Calculated properties

MEAM (force field) gives NiFe3Mn (I4mm) a Voigt–Reuss–Hill shear modulus of 60.26 GPa, a modulus of elasticity (Hill average) of 160.6 GPa, an elastic stiffness constant C11 of 191.1 GPa, an elastic stiffness constant C12 of 136.4 GPa, an elastic stiffness constant C13 of 145.3 GPa and an elastic stiffness constant C33 of 206.3 GPa.
PET-MAD-S 1.6 (machine-learned potential) gives Cu2LiNaRb2As2 (Pm) a Voigt–Reuss–Hill shear modulus of 11.53 GPa, a modulus of elasticity (Hill average) of 29.65 GPa, a maximum zone-centre phonon frequency ω_max of the modelled cell of 292.9 cm-1, an isotropic Poisson ratio (VRH) of 0.286, a polycrystalline longitudinal sound velocity of 3.205 km s⁻¹ and a transverse wave speed c_T in a polycrystalline solid of 1.754 km s⁻¹.
MACE-MPA-0+D3(BJ) (machine-learned potential) predicts that Rb4K8SbAsBi2 (Imm2) has a Voigt–Reuss–Hill shear modulus of 5.41 GPa, a modulus of elasticity (Hill average) of 14.10 GPa, a maximum zone-centre phonon frequency ω_max of the modelled cell of 144.5 cm-1, an enthalpy of mixing ΔH_mix from the P-6m2 end members Rb2K4SbBi and Rb2K4AsBi of -0.807 meV/atom, an isotropic Poisson ratio (VRH) of 0.303 and a polycrystalline longitudinal sound velocity of 2.497 km s⁻¹.
PET-OMAD-S (machine-learned potential) predicts that CdZn3Ca4Ba4 (Cm) has a Voigt–Reuss–Hill shear modulus of 9.65 GPa, a modulus of elasticity (Hill average) of 23.62 GPa, a maximum zone-centre phonon frequency ω_max of the modelled cell of 172.8 cm-1, an enthalpy of mixing ΔH_mix from the Cmcm end members BaCaZn and BaCaCd of 3.395 meV/atom, an isotropic Poisson ratio (VRH) of 0.225 and a polycrystalline longitudinal sound velocity of 2.671 km s⁻¹.
AM05 gives RhNaS2 (P-3m1) a Voigt–Reuss–Hill shear modulus of 37.61 GPa, a modulus of elasticity (Hill average) of 96.39 GPa, an elastic stiffness constant C11 of 151.1 GPa, an elastic stiffness constant C12 of 55.09 GPa, an elastic stiffness constant C13 of 41.88 GPa and an elastic stiffness constant C33 of 99.33 GPa.
PET-OMAD-S (machine-learned potential) predicts that CdHg2Se3 (Cc) has a Voigt–Reuss–Hill shear modulus of 14.20 GPa, a modulus of elasticity (Hill average) of 38.94 GPa and an isotropic Poisson ratio (VRH) of 0.371.
SevenNet-0 (machine-learned potential) predicts that BiCd2Tl6Sb (Pm) (remark: doubtful: it relaxed to a cell whose proportions differ from the given one's by over 8%) has a Voigt–Reuss–Hill shear modulus of 2.72 GPa, a modulus of elasticity (Hill average) of 7.88 GPa, a maximum zone-centre phonon frequency ω_max of the modelled cell of 73.32 cm-1, an isotropic Poisson ratio (VRH) of 0.448, a polycrystalline longitudinal sound velocity of 1.716 km s⁻¹ and a transverse wave speed c_T in a polycrystalline solid of 0.529 km s⁻¹.
PET-OMat-S+D3(BJ) (machine-learned potential) gives Mo2WSe4Te2 (Cm) a Voigt–Reuss–Hill shear modulus of 34.63 GPa, a modulus of elasticity (Hill average) of 85.79 GPa and an isotropic Poisson ratio (VRH) of 0.239.
r2SCAN meta-GGA predicts that Al2Te3 (R-3) has a Voigt–Reuss–Hill shear modulus of 24.43 GPa, a modulus of elasticity (Hill average) of 61.54 GPa, an elastic stiffness constant C11 of 92.26 GPa, an elastic stiffness constant C12 of 31.73 GPa, an elastic stiffness constant C13 of 16.87 GPa and an elastic stiffness constant C33 of 74.10 GPa.
DFT (PBEsol) predicts that BiYSe (P4/nmm) has a Voigt–Reuss–Hill shear modulus of 37.18 GPa, a modulus of elasticity (Hill average) of 94.64 GPa, an elastic stiffness constant C11 of 119.9 GPa, an elastic stiffness constant C12 of 76.79 GPa, an elastic stiffness constant C13 of 26.78 GPa and an elastic stiffness constant C33 of 129.1 GPa.
DFT (PBEsol) gives In4AsPSb2 (I-4) a Voigt–Reuss–Hill shear modulus of 24.27 GPa, a modulus of elasticity (Hill average) of 62.80 GPa, a maximum zone-centre phonon frequency ω_max of the modelled cell of 297.6 cm-1, an enthalpy of mixing ΔH_mix from the I-42d end members In2PSb and In2AsSb of 0.757 meV/atom, an isotropic Poisson ratio (VRH) of 0.294 and a Vickers hardness predicted by an empirical model of 3.665 GPa.
PET-OMat-S (machine-learned potential) gives InCoTi2 (C2/m) a Voigt–Reuss–Hill shear modulus of 41.31 GPa, a modulus of elasticity (Hill average) of 108.8 GPa, an isotropic Poisson ratio (VRH) of 0.317, a polycrystalline longitudinal sound velocity of 4.830 km s⁻¹, a transverse wave speed c_T in a polycrystalline solid of 2.500 km s⁻¹ and a θ_D^el of 324.5 K.
MACE-MPA-0 (machine-learned potential) predicts that Al3Ti5 (Fmmm) has a Voigt–Reuss–Hill shear modulus of 49.23 GPa, a modulus of elasticity (Hill average) of 130.0 GPa, an isotropic Poisson ratio (VRH) of 0.321, a polycrystalline longitudinal sound velocity of 6.823 km s⁻¹, a transverse wave speed c_T in a polycrystalline solid of 3.507 km s⁻¹ and a θ_D^el of 458.3 K.
SevenNet-0 (machine-learned potential) gives Ni4Cu3Al (I4/mmm) a Voigt–Reuss–Hill shear modulus of 56.04 GPa, a modulus of elasticity (Hill average) of 152.3 GPa, an elastic stiffness constant C11 of 248.1 GPa, an elastic stiffness constant C12 of 135.7 GPa, an elastic stiffness constant C13 of 165.2 GPa and an elastic stiffness constant C33 of 195.1 GPa.
MACE-MPA-0 (machine-learned potential) gives Pt3Ta5 (Cmmm) a Voigt–Reuss–Hill shear modulus of 58.04 GPa, a modulus of elasticity (Hill average) of 160.5 GPa, an isotropic Poisson ratio (VRH) of 0.383, a polycrystalline longitudinal sound velocity of 4.076 km s⁻¹, a transverse wave speed c_T in a polycrystalline solid of 1.776 km s⁻¹ and a θ_D^el of 233.1 K.
PET-OMat-S (machine-learned potential) gives Zn4Au3Rh2 (P-3m1) a Voigt–Reuss–Hill shear modulus of 41.18 GPa, a modulus of elasticity (Hill average) of 112.3 GPa, an elastic stiffness constant C11 of 222.3 GPa, an elastic stiffness constant C12 of 116.5 GPa, an elastic stiffness constant C13 of 95.35 GPa and an elastic stiffness constant C33 of 185.6 GPa.
SevenNet-l3i5 (machine-learned potential) predicts that IrInO4 (P2/c) has a Voigt–Reuss–Hill shear modulus of 53.19 GPa, a modulus of elasticity (Hill average) of 143.3 GPa, an isotropic Poisson ratio (VRH) of 0.347, a polycrystalline longitudinal sound velocity of 5.197 km s⁻¹, a transverse wave speed c_T in a polycrystalline solid of 2.513 km s⁻¹ and a θ_D^el of 365.4 K.
PET-OMAD-S+D3(BJ) (machine-learned potential) gives PtHfS3Se (Pm) (remark: doubtful: it relaxed to a cell whose proportions differ from the given one's by over 8%) a Voigt–Reuss–Hill shear modulus of 30.07 GPa, a modulus of elasticity (Hill average) of 76.14 GPa and an isotropic Poisson ratio (VRH) of 0.266.
PET-OMAD-S (machine-learned potential) gives NbHf2C3 (I4/mmm) a Voigt–Reuss–Hill shear modulus of 165.2 GPa, a modulus of elasticity (Hill average) of 405.4 GPa, an elastic stiffness constant C11 of 457.8 GPa, an elastic stiffness constant C12 of 192.2 GPa, an elastic stiffness constant C13 of 90.85 GPa and an elastic stiffness constant C33 of 561.1 GPa.
PET-OMat-S+D3(BJ) (machine-learned potential) predicts that Ca3SrS2Cl4 (Pm) has a Voigt–Reuss–Hill shear modulus of 15.20 GPa, a modulus of elasticity (Hill average) of 38.09 GPa, a maximum zone-centre phonon frequency ω_max of the modelled cell of 278.4 cm-1, an enthalpy of mixing ΔH_mix from the R-3m end members Ca2SCl2 and Sr2SCl2 of 7.164 meV/atom and an isotropic Poisson ratio (VRH) of 0.253.
PET-OMat-S (machine-learned potential) gives In4AsNSb2 (Pm) a Voigt–Reuss–Hill shear modulus of 21.71 GPa, a modulus of elasticity (Hill average) of 56.35 GPa, a maximum zone-centre phonon frequency ω_max of the modelled cell of 460.2 cm-1, an enthalpy of mixing ΔH_mix from the Pmc21 end members In2AsSb and In2NSb of 45.13 meV/atom, an isotropic Poisson ratio (VRH) of 0.297 and a Vickers hardness predicted by an empirical model of 3.279 GPa.
WC gives AlLiS2 (I-42d) a Voigt–Reuss–Hill shear modulus of 19.84 GPa, a modulus of elasticity (Hill average) of 52.17 GPa, an elastic stiffness constant C11 of 67.22 GPa, an elastic stiffness constant C12 of 30.39 GPa, an elastic stiffness constant C13 of 42.21 GPa and an elastic stiffness constant C33 of 58.53 GPa.
DFT (PBEsol) predicts that HgPb2S2I2 (C2/m) has a Voigt–Reuss–Hill shear modulus of 9.93 GPa, a modulus of elasticity (Hill average) of 25.83 GPa, an isotropic Poisson ratio (VRH) of 0.301, a polycrystalline longitudinal sound velocity of 2.228 km s⁻¹ and a transverse wave speed c_T in a polycrystalline solid of 1.189 km s⁻¹.
PET-MAD-S 1.6 (machine-learned potential) predicts that Ta3NbAs2P2 (Cm) has a Voigt–Reuss–Hill shear modulus of 104.0 GPa, a modulus of elasticity (Hill average) of 258.3 GPa, a maximum zone-centre phonon frequency ω_max of the modelled cell of 380.9 cm-1, an enthalpy of mixing ΔH_mix from the Cm end members Nb2AsP and Ta2AsP of 0.094 meV/atom, an isotropic Poisson ratio (VRH) of 0.242 and a polycrystalline longitudinal sound velocity of 5.365 km s⁻¹.
PET-MAD-S 1.6 (machine-learned potential) gives Mo6Ta (R-3m) a Voigt–Reuss–Hill shear modulus of 93.44 GPa, a modulus of elasticity (Hill average) of 238.0 GPa, an elastic stiffness constant C11 of 297.7 GPa, an elastic stiffness constant C12 of 111.1 GPa, an elastic stiffness constant C13 of 116.4 GPa and an elastic stiffness constant C33 of 295.1 GPa.
MACE-MPA-0 (machine-learned potential) gives Ta5VCr2 (I4/mmm) a Voigt–Reuss–Hill shear modulus of 66.87 GPa, a modulus of elasticity (Hill average) of 181.9 GPa, a maximum zone-centre phonon frequency ω_max of the modelled cell of 252.0 cm-1, an enthalpy of mixing ΔH_mix from the P4/mmm end members V3Cr and Ta3Cr of 23.97 meV/atom, an isotropic Poisson ratio (VRH) of 0.360 and a polycrystalline longitudinal sound velocity of 4.716 km s⁻¹.
MACE-MPA-0 (machine-learned potential) gives Cu2BaP2 (P4/nmm) a Voigt–Reuss–Hill shear modulus of 33.41 GPa, a modulus of elasticity (Hill average) of 86.50 GPa, an elastic stiffness constant C11 of 108.0 GPa, an elastic stiffness constant C12 of 57.72 GPa, an elastic stiffness constant C13 of 48.36 GPa and an elastic stiffness constant C33 of 107.2 GPa.
MACE-MPA-0 (machine-learned potential) gives Ga2PtLa (Cmcm) a Voigt–Reuss–Hill shear modulus of 31.01 GPa, a modulus of elasticity (Hill average) of 82.44 GPa, an isotropic Poisson ratio (VRH) of 0.329, a polycrystalline longitudinal sound velocity of 3.666 km s⁻¹, a transverse wave speed c_T in a polycrystalline solid of 1.849 km s⁻¹ and a θ_D^el of 221.4 K.
PET-OMat-S (machine-learned potential) gives InCu2Ba (R-3m) a Voigt–Reuss–Hill shear modulus of 15.05 GPa, a modulus of elasticity (Hill average) of 40.55 GPa, an elastic stiffness constant C11 of 82.98 GPa, an elastic stiffness constant C12 of 49.12 GPa, an elastic stiffness constant C13 of 20.51 GPa and an elastic stiffness constant C33 of 64.54 GPa.
PET-OMAD-S (machine-learned potential) predicts that AgAuZr2 (P4mm) has a Voigt–Reuss–Hill shear modulus of 52.07 GPa, a modulus of elasticity (Hill average) of 136.8 GPa, an elastic stiffness constant C11 of 157.3 GPa, an elastic stiffness constant C12 of 116.1 GPa, an elastic stiffness constant C13 of 92.60 GPa and an elastic stiffness constant C33 of 180.8 GPa.
SevenNet-l3i5 (machine-learned potential) predicts that In2Ir2Sr (I4/mmm) has a Voigt–Reuss–Hill shear modulus of 15.88 GPa, a modulus of elasticity (Hill average) of 44.91 GPa, an elastic stiffness constant C11 of 103.9 GPa, an elastic stiffness constant C12 of 65.02 GPa, an elastic stiffness constant C13 of 88.18 GPa and an elastic stiffness constant C33 of 123.2 GPa.
PET-OMat-S+D3(BJ) (machine-learned potential) gives ordered Cs0.4Na0.6Br (C2/m) a Voigt–Reuss–Hill shear modulus of 7.64 GPa, a modulus of elasticity (Hill average) of 19.81 GPa, a maximum zone-centre phonon frequency ω_max of the modelled cell of 180.2 cm-1, an isotropic Poisson ratio (VRH) of 0.297, a polycrystalline longitudinal sound velocity of 2.733 km s⁻¹ and a transverse wave speed c_T in a polycrystalline solid of 1.468 km s⁻¹.